First-principles data

| Formula | System | Method | Remark | Adlayer thickness from the outermost atom of the uncoated surface to that of the adsorbates, disregarding hydrogen [Å] |
|---|---|---|---|---|
| bare Al(111) surface | ordered monolayer of the sulfonic acid C18H38O3S (R-SO3H → RSO3* + ½ H2, R = octadecyl), molecules packed at 4.84 per nm², 1 to a cell | rev-vdW-DF2 | this kind of calculation missed its lab check | 21.8 |